Calculated properties

Formula  Case  Theory  Remark  d(Rh–H) [Å]  Lower end of the Rh–Rh bond-length range [Å]  Length of the longest rhodium–rhodium bond [Å]  Bond length between surface Rh and adsorbate Al [Å]
adsorbate-free Rh(111)  surface Rh atom (bonded to H and 9 Rh, and to Al of the adsorbate; 0.1 Å above the adsorbate-free surface's top heavy atom) beside reacted AlHMe2 (split into C2H6Al (on Rh) and H (on Rh)), θ = 1.01 nm⁻²  r2SCAN+rVV10  other products may be lower  1.79  2.68  2.76  2.43